First-principles data

r2SCAN+rVV10 predicts that one Ru adatom on strained Ag(111) (ε_xx = ε_yy = +3%) has a distance to the nearest Ag atom (at its lowest site) of 2.67 Å, a height above the clean surface's outermost atom (at its lowest site) of 1.94 Å, a Bader charge (at its lowest site) of 0.15 e, a magnitude of its Hirshfeld spin moment (at its lowest site) of 2.89 μB and an energy in the hcp hollow less that in the fcc hollow of 0.018 eV.